Task: estimate the MN15 result for a V_Zn× center (site 5 of 5) in trigonal MgZn₅S₅Se (space group No. 156) (cell size N_atoms = 36) (remark: doubtful: the moment doesn't fit the electron count, so bands are partly filled on this k-mesh).
Answer: calculated width of the largest electronic gap close to E_F 2.861 eV, calculated HOMO-LUMO gap 0.000 eV, net magnetic moment of the simulation cell (spin only) 1 μB and highest spin magnetic moment among all atomic sites 0.430 μB

Task: estimate the DFT (PBEsol) result for Sn substituting for In in Zn2In3AlO8 (space group R-3m) (1 in 6).
Answer: calculated width of the largest electronic gap close to E_F 1.362 eV and calculated HOMO-LUMO gap 0.000 eV

Q: What does DFT (PBEsol) give for cubic Ra₂ZnTeO₆ (space group No. 225)?
A: The calculated width of the largest electronic gap close to E_F is 0.450 eV and the calculated HOMO-LUMO gap is 0.450 eV.

Task: estimate the evGW@r²SCAN result for a Sr_Ba center (8-fold site) in tetragonal Ba₂Sc₂O₅ (space group No. 123) (on 1 of 8 sublattice sites).
Answer: calculated width of the largest electronic gap close to E_F 3.303 eV and calculated HOMO-LUMO gap 3.303 eV